{"compound": "tungsten at the Σ3 (110) twist boundary in body-centered cubic molybdenum", "system": "site of lowest segregation energy, one solute atom per 0.84 nm²", "method": "r2SCAN", "nearest Mo neighbour distance from the W solute [angstrom]": 2.71, "QTAIM charge of the W solute [e]": -0.14, "V_Vor(W solute) [Å3]": 15.5}
{"compound": "tungsten at the coincidence-lattice interface of molybdenum (110) with the nitrogen-terminated (111) face of TiN", "system": "minimum-energy site, areal solute density 1/0.98 nm⁻², commensurate 14:13 surface cells, θ = 0.8°, ε(TiN) = 0.2%, -2.7%", "method": "r2SCAN", "remark": "an idealized interface, with no sites tried inside the TiN", "nearest Mo neighbour distance from the W solute [angstrom]": 2.70, "nearest N neighbour distance from the W solute [angstrom]": 3.62, "QTAIM charge of the W solute [e]": -0.17, "local magnetic moment of the W solute from Hirshfeld analysis [Bohr magnetons]": 0.00, "V_Vor(W solute) [Å3]": 15.9}